Within MACE-MPA-0 (machine-learned potential), AuGaS2 [R-3m] is found to have a V/N of 20.8 Å³ per atom. Within MACE-MPA-0 (machine-learned potential), ZrAuAl [P-6m2] is found to have an incompressibility of 120 GPa. Within r2SCAN+D3(BJ), tellurium(IV) oxide [P42/mbc] is found to have a theoretical density of 5.460 g/cm^3, a nearest-neighbor distance averaged over all atoms of 1.874 Å, a lattice constant a of 8.521 Å, a c lattice constant of 5.348 Å and a mean bond length at the Te site for 3-fold coordination of 1.907 Å. Experimentally, TeO2 (phase not stated) has a density of 5.91 g/cm³ (one of two forms listed, form not named). Within PET-OMat-S (machine-learned potential), zirconium sulfocarbide [R3m] is found to have an incompressibility of 163 GPa. As measured, Zr2CS (MAX phase, P63/mmc) has a bulk modulus of 186 GPa. Within Stillinger-Weber (force field), wurtzite cadmium(II) telluride (P = 4 GPa) is found to have a frequency of the lowest Γ-point optical mode (negative values denote imaginary frequencies) of 48.38 cm^-1. Within GW (G0W0@HSE06), Sc3AlO6 [P-3m1] is found to have a calculated minimum direct energy gap of 5.760 eV. L1₂-ordered Pd3Ag was studied in MN12-SX (remark: doubtful), where its average vF equals 6.036 10⁵ m/s. Within r2SCAN+rVV10+SOC, In4AlAs3Sb2 [R3m] (+0.75% equibiaxial strain in (0001)) is found to have a DOS near EF (about ±0.2 eV) of 0.018 states/eV per atom.